DFT results

Task: estimate the DFT-r2SCAN result for Ni₂SrBaP₂ [P3̄m1] (remark: metallic, and in good metals electrons carry most of the heat).
Answer: bulk over shear modulus 1.95, longitudinal sound speed 5.00 km/s, transverse sound speed 2.76 km/s, mean sound speed 3.08 km/s, Debye temperature 332 K and minimum lattice thermal conductivity 0.77 W/(m K)

Task: estimate the r²SCAN+U shifted to the HSE06 gap result for Ce₂O₂BrCl [P4mm].
Answer: refractive index at 589 nm (across c) 2.01 and refractive index at 589 nm (along c) 1.96

Q: What does r²SCAN+rVV10 give for Rb2K2HgAs2 [R-3m]?
A: The energy above hull is 4 meV/atom, the cohesive energy is 2.02 eV/atom, the density is 3.60 g/cm³ and the formation energy with spin-orbit coupling is -0.550 eV/atom.

Q: What does DFT-r2SCAN give for Ir₄RuNi [Pmmm]?
A: The volume is 13.5 Å³/atom.

Q: What does DFT-r2SCAN give for TcAc₆O₁₂ [R3̄]?
A: The computed least direct gap is 0.35 eV and the computed band gap with spin-orbit coupling is 0.26 eV.

Task: estimate the DFT-r2SCAN result for Pd₆Mg₅Y [P2/m].
Answer: reflectance (450 nm) 49 %, reflectance (550 nm) 63 %, reflectance (633 nm) 68 % and reflectance (650 nm) 68 %

Task: estimate the DFT-r2SCAN result for K2PtNpO6 [I4/mmm].
Answer: states at the Fermi level 0.41 per eV per atom

Task: estimate the DFT-r2SCAN result for Al₃V₂Ti [Cmmm] (remark: metallic, and in good metals electrons carry most of the heat).
Answer: bulk over shear modulus 1.70, longitudinal sound speed 7.02 km/s, transverse sound speed 4.03 km/s, mean sound speed 4.48 km/s, Debye temperature 539 K and minimum lattice thermal conductivity 1.4 W/(m K)